First-principles data

crystal & symmetry & system & functional & electron band mass [m_e] \\
\hline
orthorhombic PbZrO$_{3}$ (lead zirconium oxide) & Amm2, orthorhombic & -1% biaxial strain in the (001) plane & DFT-LDA & 0.33 \\
rhombohedral Ge3 N8 Si3 & R3, rhombohedral & -3% biaxial strain in the (0001) plane & GGA-PBEsol & 0.39 \\
rhombohedral LaSc$_{2}$BiO$_{6}$ (lanthanum scandium bismuth oxide) & R32, rhombohedral & - & GGA-PBEsol & 0.48 \\
rhombohedral C7 Ge1 Si6 & R3m, rhombohedral & on the lattice of SnSi6C7 & r2SCAN meta-GGA & 0.42 \\